DFT results

Hf7RuP16O56 (P1) by r2SCAN => volume 14.3 Å³ per atom